DFT results

RPBE-D3//r²SCAN+rVV10 gives HNMe2 adsorbed on bare bixbyite In2O3(111) (coverage 0.56 per nm², intact) an adsorption energy (negative if bound) of -1.13 eV.